DFT results

Calculations on zirconium monotelluride (ZrTe) (P4/nmm) with r2SCAN yield a C44 of 17.98 GPa, a Poisson's ratio (Voigt–Reuss–Hill average) of 0.201, a polycrystalline longitudinal sound velocity of 3.437 km/s, a S-wave velocity of the polycrystalline material of 2.104 km/s and a Debye characteristic temperature from elastic data of 232.2 K.

Calculations on F5N2P (P1) (external pressure of 3 GPa) with HSE06+D3(BJ) yield a frequency of the lowest Γ-point optical mode (negative values denote imaginary frequencies) of 44.34 cm⁻¹.

Calculations on BaLa2O6Ti (C2/m) with MACE-MPA-0+D3(BJ) (machine-learned potential) yield a heat of formation of -3.3 eV/atom.

With PET-OMAD-S (machine-learned potential), we obtain for Ag2CdHfSe2Te2 (Fmm2) a G_H of 7.26 GPa, a Hill-averaged Young's modulus of 20.73 GPa, a Poisson's ratio (Voigt–Reuss–Hill average) of 0.428, a polycrystalline longitudinal sound velocity of 2.991 km/s, a S-wave velocity of the polycrystalline material of 1.060 km/s and a Debye characteristic temperature from elastic data of 116.0 K.

With r2SCAN, we obtain for YSc5WO12 (P1) (-1% biaxial strain in the (001) plane) a lattice parameter a of 5.999 Å, a lattice parameter b of 6.092 Å, a cell parameter along the c axis of 6.272 Å, a mass density of 5.204 g/cm3, an average nearest-neighbour interatomic distance of 1.999 Å and a minimum first-shell distance around O of 1.897 Å.

Calculations on gallium antimonate (GaSbO4) (F-43m) with HSE06 yield a calculated bandgap of 3.9 eV.

With GW (G0W0@HSE06), we obtain for As2F2O6Zr (P-3m1) (external pressure of 8 GPa) a calculated E_g^dir of 6.953 eV.

With r2SCAN, we obtain for CsCl-type CoGa (external pressure of 3 GPa) a DOS within ~0.2 eV of E_F of 0.615 states/eV per atom, an average Fermi velocity of 2.679 10⁵ m/s, a G_H of 87.72 GPa, a Hill-averaged Young's modulus of 231.7 GPa, a C11 of 278.3 GPa and a C12 of 184.1 GPa.

Calculations on Ca2AlNO2 (Cmc21) with r2SCAN yield a V/N of 15 Å3/atom.

Calculations on AgCu3MgSc (R3m) with r2SCAN-L yield a V/N of 16 Å3/atom.

Calculations on AgMgPdY (F-43m) with LDA yield a V/N of 19 Å3/atom.

With PBEsol, we obtain for CGe4Sn (I-4m2) (external pressure of 2 GPa) a DOS within ~0.2 eV of E_F of 0.246 states/eV per atom.

Calculations on GeO2Sn (Pc) with r2SCAN+rVV10 yield a heat of formation of -1.3 eV/atom.

With MACE-MPA-0 (machine-learned potential), we obtain for CsLi2O4RbZn2 (C222) a V/N of 15 Å3/atom.

Calculations on AgLiO6Ta2 (R3) with rSCAN yield a V/N of 12 Å3/atom.

Calculations on CdMg3O2S2 (C2) with LDA yield a direction-averaged hole mass m_h (harmonic mean) of 3.130 m_0.

With rigid-ion Morse (force field), we obtain for MgO2Zn (P4/nmm) a V/N of 9 Å3/atom.

Calculations on HfZr5Rh4Cu2 (I4mm) (+1.5% biaxial strain in the (110) plane) with PBEsol (remark: without LO-TO splitting) yield a highest optical phonon frequency at Γ of 209 cm⁻¹.

With PBEsol, we obtain for Cl6FrRbTi (F-43m) a heat of formation of -1.9 eV/atom.

Calculations on NbPt3W2 (P4/mmm) with PET-OMat-S (machine-learned potential) yield a C44 of 156.5 GPa, a Poisson's ratio (Voigt–Reuss–Hill average) of 0.282, a polycrystalline longitudinal sound velocity of 4.838 km/s, a S-wave velocity of the polycrystalline material of 2.666 km/s and a Debye characteristic temperature from elastic data of 351.8 K.

With optB88-vdW, we obtain for Ba2AuCu (R3m) (remark: without LO-TO splitting) a highest optical phonon frequency at Γ of 140 cm⁻¹.

Calculations on Cd2ZnS2Te (Imm2) with GW (G0W0@PBEsol) yield a calculated bandgap of 1.2 eV.

Calculations on Hf4InRh (P4/mmm) (under biaxial strain of +2.4% in the (001) plane, other dimensions fixed) with r2SCAN yield a DOS within ~0.2 eV of E_F of 0.618 states/eV per atom, a total energy per atom referenced to zero strain of 20.59 meV atom⁻¹ and an average in-plane stress (σ_xx + σ_yy)/2 (tensile > 0) of 6.414 GPa.

With r2SCAN, we obtain for Cd2Mg3ZnTe6 (P1) a V/N of 33 Å3/atom.

With PBEsol, we obtain for AgCuIn2S4 (I-4) (remark: doubtful: the gap is so narrow that the bands may be crossed or inverted) a calculated bandgap of 0.1 eV.

Calculations on Cs3Cu2P2Rb (Pm) ((100) biaxial strain, ε = -3.6%) with r2SCAN yield a maximum distance from Rb to its first-shell neighbors of 4.169 Å.

Calculations on MgZn4Se2Te3 (I-4m2) with HISS yield a V/N of 27 Å3/atom.

Calculations on CuInSiS4 (I-4) (-1% biaxial strain in the (001) plane) with vdW-DF-cx yield a V/N of 21 Å3/atom.

Calculations on As2GaIn4Sb3 (R3m) with HSE06 yield a heat of formation of -0.3 eV/atom.

With PET-MAD-S 1.6 (machine-learned potential), we obtain for Br8CaSr3 (I4/mmm) (uniaxially strained by +1.5% along [001]) (remark: without LO-TO splitting) a highest optical phonon frequency at Γ of 164 cm⁻¹.

With r2SCAN, we obtain for Ge4HfSb4Zr3 (I4mm) a heat of formation of -0.6 eV/atom.

Calculations on BaIn2La (P4/mmm) with PET-OMAD-S (machine-learned potential) (remark: without LO-TO splitting) yield a highest optical phonon frequency at Γ of 98 cm⁻¹.